DFT results

crystal, space group, measured, method, remark, result
full-Heusler Ru2MnSb, -, -, r²SCAN, -, compression modulus 211 GPa
Rb3AgI4, P-421c, -, r2SCAN+rVV10, -, average volume per atom 39.9 A^3/atom
Sr3MnFeO7, I4mm, -, r2SCAN+U, -, ΔEf -2.52 eV atom⁻¹
Mn2OSe, "P-4m2, #115", -, r2SCAN+rVV10, -, maximum altermagnetic spin splitting 0.88 eV; mean altermagnetic spin-splitting energy ⟨ΔE⟩ 0.258 eV; stabilization energy of the best altermagnetic state over the best non-altermagnetic state 22.6 meV per magnetic atom
K3MnSe4, "I-43m, #217", -, r²SCAN, -, theoretical direct band gap 0.96 eV
KAs2, C2/m, -, AFQMC on cohesion (against r2SCAN+rVV10), -, cohesive energy correction ΔE_coh from AFQMC -0.10 eV atom⁻¹
AgPtO3, Cc, -, a test of r2SCAN's magnetic order (no splitting calculated), -, HSE06 mean altermagnetic band splitting 0.000 eV
Na2Ba(O2)2, "I-42d, #122", -, r²SCAN, -, average volume per atom 16.4 A^3/atom
MgNiS4, "P21/c, #14", -, r²SCAN, -, theoretical density 3.41 g/cm3; energy above the convex hull of competing phases 26 meV atom⁻¹; cohesion energy 3.78 eV atom⁻¹
K2TlInTe4, "I-4, #82", -, HSE06, -, average volume per atom 42.5 A^3/atom
iron monoxide, "I41/a, #88", "FeO (cubic, Fm-3m): density 5700 kg/m³ (298 K)", r2SCAN+U, -, theoretical density 5.80 g/cm3
In2Ga3P3S3, "Pmm2, #25", -, HSE06, -, theoretical direct band gap 2.16 eV
Cs2Cr2Cl5F, Cc, -, a study of an altermagnet's splitting in HSE06 (with r2SCAN+U+rVV10's k-mesh correction), from a coarse k-mesh, HSE06 mean altermagnetic band splitting 0.057 eV
SbAsO3, "P21/c, #14", -, PBE, -, net magnetization 0.00 μ_B/atom
BaI2O6, C2/c, density 5.23 g/cm³ (293 K), PBE, -, theoretical density 4.54 g/cm3; cohesion energy 3.61 eV atom⁻¹
Co2BiTe, "P-6m2, #187", -, r²SCAN, -, magnetic anisotropy field μ₀H_K calculated self-consistently with r²SCAN 41.9 T; self-consistent r2SCAN magnetic hardness parameter 7.04; upper bound on (BH)_max from self-consistent r2SCAN 35 kJ/m³; r2SCAN saturation magnetization μ_0M_s 0.42 T
TlAu2VO4, "P-421c, #114", -, r²SCAN, -, ΔEf -1.30 eV atom⁻¹
TlLuF4, Pmc21, -, optB86b-vdW, -, net magnetization 0.00 μ_B/atom
Mn3RhPt4, Cmmm, -, r2SCAN with spin-orbit coupling in second variation, -, r2SCAN orbital moment on the atom with the largest magnetic moment 0.020 μ_B
NaV2O5, "C2/m, #12", "NaV2O5 (α', Pmn21): density 3.42 g/cm³ (directly measured density)", r²SCAN, -, theoretical density 3.60 g/cm3; energy above the convex hull of competing phases 35 meV atom⁻¹; cohesion energy 5.61 eV atom⁻¹
CaZrSi, P4/nmm, -, r²SCAN, -, net magnetization 0.15 μ_B/atom
PtMoO4, "C2/c, #15", -, r²SCAN, -, theoretical density 7.11 g/cm3; energy above the convex hull of competing phases 50 meV atom⁻¹; cohesion energy 5.28 eV atom⁻¹
K2PdRhF6, "P4/m, #83", -, r²SCAN, -, average volume per atom 15.1 A^3/atom
RbBrF4, I4/mcm, -, PBE0, -, net magnetization 0.00 μ_B/atom